DFT results

Crystal & Case & Method & Remark & Hf 4f initial-state CLS (binding-energy scale, perfect-crystal reference) of one atom at a distance of 3.0 Å from the defect centre [eV] & Hf 4f binding energy shift from the defect-free crystal in the initial-state approximation, for one atom 3.3 Å from the defect centre (lower value of 2 site types at this distance) [eV] & Initial-state Hf 4f core-level binding energy shift relative to the pristine crystal for an atom 3.3 Å from the defect center (higher value of 2 inequivalent site types at that distance) [eV] & Hf 4f initial-state CLS (binding-energy scale, perfect-crystal reference) of one atom at a distance of 3.4 Å from the defect centre [eV] & Hf 4f initial-state CLS (binding-energy scale, perfect-crystal reference) of one atom at a distance of 3.6 Å from the defect centre [eV] & Hf 4f initial-state CLS (binding-energy scale, perfect-crystal reference) of one atom at a distance of 3.8 Å from the defect centre [eV] \\
\hline
m-hafnium oxide & $\mathrm{B_{Hf}}$ center, charge -1 & r2SCAN & such values missed their lab check, which had only other elements; the frozen core may make Hf's shifts 10 to 20% too large & 0.07 & -0.11 & -0.02 & -0.03 & -0.37 & -0.43 \\